formula  system  functional  remark  ⁶⁷Zn quadrupole coupling C_Q (eQV_zz/h) [MHz]
amorphous indium gallium zinc oxide with an atomic ratio of In:Ga:Zn = 2:1:3  Zn atom (bonded to 4 O at 1.93 to 2.00 Å), defect-free, melt-quenched sample 2  r2SCAN with semicore states  such values missed their lab check; a learned potential made the glass  25.4